Calculated properties

CHOH/HfN(100) with mixed Hf/N termination | rev-vdW-DF2 | shortest C–Hf bond length between adsorbate and surface: 2.18 Å | shortest O–Hf bond length between adsorbate and surface: 2.31 Å | internal C-H bond length of the adsorbate: 1.10 Å | internal C-O bond length of the adsorbate: 1.47 Å | internal O-H bond length of the adsorbate: 0.97 Å